DFT results

[DFT (LDA)] Cs2NaGaF6 (R-3m), Hg-on-Na substitution, 1-in-4 replacement (remark: doubtful): net magnetic moment of the simulation cell (spin only) = 0.125 μB, largest local spin magnetic moment μ_spin = 0.087 μB
[WC] ZrTa3C4 (I4/mmm), neutral Zr-on-Ta antisite (site 2 of 2), 40-atom cell, from the pure elements (remark: doubtful: it includes the strain energy of another functional's geometry): defect formation enthalpy ΔH_f = -0.80 eV